DFT results

At the RPBE level, CuTe [P-3m1] (remark: on (0001)) shows a RPBE potential of zero charge U_PZC of 0.15 V and an EDL capacitance calculated with the RPBE functional of 13.2 μF/cm².